Simulation summary

HISS gives GdCoPb5 in P4/mmm (-1% biaxial strain in the (001) plane) a net magnetic moment μ of 1.28 μB/atom.